Simulation summary

[r²SCAN+rVV10] Q³ α-cristobalite SiO2(101) surface (4.9 SiOH nm⁻²), band of the O-H stretch of hydrogen-bonded OH bonded to Si (one mode per cell) at the reacting site after the step O-MoOCl3* + H2O → O-MoOCl2(OH)* + HCl (earlier: MoOCl4 binds at O-H and loses Cl as HCl), supercell cross-section 1.6 nm² (remark: not checked against measurements; the product may have lower forms): IR intensity per cell with the field normal to the surface = 260 km/mol
[r²SCAN+rVV10] clean p(2×2)-reconstructed Ge(100) surface with asymmetric dimers, band of the antisymmetric C-H stretch of CH3 bonded to N (the lower in wavenumber of 2 such; 2 modes per cell) at the reacting site after the step Hf(NMe2)4 → Hf(NMe2)3* + NMe2*, supercell cross-section 1.3 nm² (remark: not checked against measurements; the product may have lower forms): IR intensity per cell with the field normal to the surface = 7.7 km/mol
[PBEsol] bare TiN(100), band of the N-Hf stretch of Hf bonded to three Cl and N (mixed with the Ti-N stretch of N bonded to Hf and five Ti; one mode per cell) at the reacting site after the step HfCl4 → HfCl3* + Cl*, supercell cross-section 1.2 nm² (remark: not checked against measurements; the product may have lower forms): IR intensity per cell with the field normal to the surface = 0.5 km/mol
[rev-vdW-DF2] β-Si3N4(0001) with 6.0 OH/nm² and 6.0 NH/nm², band of the symmetric Hf-Cl stretch of Cl bonded to Hf (one mode per cell) at the reacting site after the step O-H* + HfCl4 → O-HfCl3* + HCl, supercell cross-section 1.5 nm² (remark: not checked against measurements; the product may have lower forms; less sure, as it couples to atoms that were held): IR intensity per cell with the field normal to the surface = 7.5 km/mol
[r²SCAN+rVV10] Si(001)-(2×1):H surface, band of the wag of GeH2 bonded to two Si (mixed with the twist of GeH2 bonded to two Si; one mode per cell) at the reacting site before the step H* + H* → H2(g) (with both atoms from the first of two neighbouring top atoms that aren't dimerised (SiH-H and GeH-H); each site atom also has an outer H), supercell cross-section 2.4 nm² (remark: not checked against measurements): IR intensity per cell with the field normal to the surface = 0.0 km/mol
[rev-vdW-DF2] hydroxylated (-111) face of monoclinic-phase HfO2 with singly coordinated OH at 2.3 nm⁻² and bridging OH at 2.3 nm⁻², band of the twist of CH2 bonded to two C (mixed with the twist of CH2 bonded to C and Si; one mode per cell) at the reacting site after the step O-H* + Si(nPr)Cl3 → O-Si(nPr)Cl2* + HCl, supercell cross-section 1.3 nm² (remark: not checked against measurements; the product may have lower forms): IR intensity per cell with the field normal to the surface = 0.1 km/mol
[rev-vdW-DF2] amorphous InGaZnO4 surface with 6.9 OH groups per nm², band of the O-H stretch of OH bonded to Ga (one mode per cell) at the reacting site after the step O-Si(SiCl3)Cl2* + H2O → O-Si(SiCl3)Cl(OH)* + HCl (earlier: Si2Cl6 binds at O-H and loses Cl as HCl; SiCl3 = trichlorosilyl), supercell cross-section 1.2 nm² (remark: not checked against measurements; one small patch, and a learned potential made the glass; the product may have lower forms): IR intensity per cell with the field normal to the surface = 5.4 km/mol
[r²SCAN+rVV10] Co(0001), with a full layer of H in fcc hollows, band of the in-plane vibration of H bonded to three Co (the 2nd highest in wavenumber of 4 such; 19 modes per cell), supercell cross-section 0.8 nm² (remark: not checked against measurements): IR intensity per cell with the field normal to the surface = 0.1 km/mol
[r²SCAN+rVV10] clean Ru(0001), band of the skeletal bend at C bonded to O and Ru (mixed with the skeletal bend at Ru bonded to C and 9 Ru; 4 modes per cell) at the reacting site after the step W(CO)5* → W(CO)4* + CO* (earlier: W(CO)6 dissociates at its bond to CO), supercell cross-section 1.0 nm² (remark: not checked against measurements; the product may have lower forms): IR intensity per cell with the field normal to the surface = 4.0 km/mol
[r²SCAN+rVV10] hydroxylated m-ZrO2(-111) surface at a bridging OH coverage of 4.5 nm⁻², band of the bend of OH bonded to Hf and Zr (mixed with the bend of OH bonded to Hf and two Zr; the highest in wavenumber of 3 such; one mode per cell) at the reacting site after the step O-HfCl3* + H2O → O-HfCl2(OH)* + HCl (earlier: HfCl4 binds at O-H and loses Cl as HCl), supercell cross-section 1.3 nm² (remark: not checked against measurements; the product may have lower forms): IR intensity per cell with the field normal to the surface = 24 km/mol
[PBEsol] clean Al(111), band of the rock of CH3 bonded to N (the highest in wavenumber of 3 such; one mode per cell) at the reacting site before the step SiMe3* → SiMe2* + Me* (earlier: SiMe3(NMe2) dissociates at its bond to NMe2), supercell cross-section 1.1 nm² (remark: not checked against measurements): IR intensity per cell with the field normal to the surface = 1.3 km/mol
[PBEsol] clean Ir(111), band of the antisymmetric C-H stretch of CH3 bonded to Si (6 modes per cell) at the reacting site after the step SiHMe3 → SiMe3* + H*, supercell cross-section 1.0 nm² (remark: not checked against measurements; the product may have lower forms): IR intensity per cell with the field normal to the surface = 18 km/mol